Computed values

| Formula | Space group | Method | Remark | Frequency of the lowest Γ-point optical mode (negative values denote imaginary frequencies) [cm⁻¹] |
|---|---|---|---|---|
| Zr2FeIr2CoGa2 | P-4m2, No. 115 | r²SCAN | doubtful | -265.1 |
| Sc4Ag2PdAl | R-3m, No. 166 | SevenNet-0 (machine-learned potential) | - | 25.61 |